DFT (r2SCAN) gives GaAl2(PO4)3 (C2) (remark: signs depend on the cell's orientation) a piezoelectric strain coefficient (d34) of -0.3 pC/N and a piezoelectric strain coefficient (d36) of 0.0 pC/N.
r²SCAN and HSE06 gives MnAl2SeS3 (P1) (remark: signs depend on the cell's orientation) a piezoelectric strain coefficient (d31) of -1.3 pC/N, a piezoelectric strain coefficient (d32) of 2.4 pC/N, a piezoelectric strain coefficient (d33) of -1.1 pC/N, a piezoelectric strain coefficient (d34) of 0.4 pC/N, a piezoelectric strain coefficient (d35) of -0.7 pC/N and a piezoelectric strain coefficient (d36) of 7.1 pC/N.
r²SCAN+rVV10 and r²SCAN gives Ba4Sb2O (I4mm) (remark: signs depend on the cell's orientation) a piezoelectric strain coefficient (d15) of 7.8 pC/N, a piezoelectric strain coefficient (d31) of -4.9 pC/N and a piezoelectric strain coefficient (d33) of 17.0 pC/N.
DFT (r2SCAN) predicts that SnSbF5 (Cc) (remark: signs depend on the cell's orientation) has a piezoelectric strain coefficient (d31) of 11.9 pC/N, a piezoelectric strain coefficient (d32) of -8.7 pC/N, a piezoelectric strain coefficient (d33) of -16.4 pC/N and a piezoelectric strain coefficient (d35) of 59.9 pC/N.
DFT (r2SCAN) predicts that half-Heusler HfIrSb (F-43m) (remark: signs depend on the cell's orientation) has a piezoelectric strain coefficient (d14) of -2.2 pC/N.
r²SCAN+U and HSE06 predicts that orthorhombic gallium iron oxide (remark: signs depend on the cell's orientation) has a piezoelectric strain coefficient (d15) of -6.2 pC/N, a piezoelectric strain coefficient (d24) of -1.2 pC/N, a piezoelectric strain coefficient (d31) of 0.1 pC/N, a piezoelectric strain coefficient (d32) of 3.3 pC/N and a piezoelectric strain coefficient (d33) of -3.9 pC/N.
DFT (r2SCAN) predicts that titanium platinum aluminum antimonide (Ti2Pt2AlSb) (I-42d) (remark: signs depend on the cell's orientation) has a piezoelectric strain coefficient (d14) of 2.8 pC/N and a piezoelectric strain coefficient (d36) of 3.5 pC/N.
r²SCAN and HSE06 predicts that lithium manganese tin sulfide (Li2MnSnS4) (Pc) (remark: signs depend on the cell's orientation) has a piezoelectric strain coefficient (d31) of -0.4 pC/N, a piezoelectric strain coefficient (d32) of 0.4 pC/N, a piezoelectric strain coefficient (d33) of -0.1 pC/N and a piezoelectric strain coefficient (d35) of 7.2 pC/N.
DFT (r2SCAN) gives BaTi2O5 (BT2) (C2) (remark: signs depend on the cell's orientation) a piezoelectric strain coefficient (d34) of -5.8 pC/N and a piezoelectric strain coefficient (d36) of 0.1 pC/N.
r²SCAN+U and HSE06 gives Sr3HfV2O9 (C2) (remark: signs depend on the cell's orientation) a piezoelectric strain coefficient (d14) of 12.6 pC/N, a piezoelectric strain coefficient (d16) of 7.8 pC/N, a piezoelectric strain coefficient (d21) of 1.2 pC/N, a piezoelectric strain coefficient (d22) of 4.1 pC/N, a piezoelectric strain coefficient (d23) of 1.0 pC/N and a piezoelectric strain coefficient (d25) of 6.5 pC/N.
r²SCAN+rVV10 and r²SCAN predicts that MgHgSe2 (Pmn21) (remark: signs depend on the cell's orientation) has a piezoelectric strain coefficient (d15) of -18.6 pC/N, a piezoelectric strain coefficient (d24) of -19.2 pC/N, a piezoelectric strain coefficient (d31) of -6.8 pC/N, a piezoelectric strain coefficient (d32) of -2.9 pC/N and a piezoelectric strain coefficient (d33) of 8.7 pC/N.
r²SCAN+U and HSE06 gives FeCr2SeS3 (Cm) (remark: signs depend on the cell's orientation) a piezoelectric strain coefficient (d31) of 0.9 pC/N, a piezoelectric strain coefficient (d32) of 0.2 pC/N, a piezoelectric strain coefficient (d33) of -0.8 pC/N and a piezoelectric strain coefficient (d35) of -0.5 pC/N.